DFT results

According to rev-vdW-DF2, the reaction SiH2Cl2* → SiH2Cl* + Cl* on Ni/Si-terminated NiSi(111) (remark: not checked against measurements) has a reaction energy relative to isolated adsorbed species, without coadsorbate interactions of -1.33 eV.

At the optB88-vdW//rev-vdW-DF2 level, the elementary step SiH₂N(C(CH₃)(NCH₃))(CH₃)* → SiH₂* + Me-amd* over Si-terminated IrSi(011) in the b < a < c setting (Me-amd: N,N'-dimethylacetamidinate) (remark: not checked against measurements) shows a reaction energy relative to isolated adsorbed species, without coadsorbate interactions of -0.09 eV.